amorphous Hf₀.₅₉Zr₀.₄₁OxNy (N/(N+O) = 0.39) was studied in r2SCAN+rVV10 (remark: a learned potential made the glass; this method failed its lab check; its conductivities tend to be low), where its κ_AF(600 K) equals 0.988 W m⁻¹ K⁻¹.